crystal; symmetry; case; theory; primary knock-on atom (PKA) kinetic energy Ek at a simulation time of 37.89 fs [eV]; primary knock-on atom (PKA) kinetic energy Ek at a simulation time of 56.49 fs [eV]; primary knock-on atom (PKA) kinetic energy Ek at a simulation time of 82.35 fs [eV]
Si; Fd-3m; recoiling Si atom, primary knock-on atom with 4 bonds to Si, given 14.3 eV of kinetic energy along [0.83 -0.98 -1], 5° from head-on with a bonded neighbor, aimed 0.2 Å wide of the Si atom 2.4 Å ahead, one 144-atom simulation at 0 K; r2SCAN molecular dynamics; 0.89; 0.37; 0.04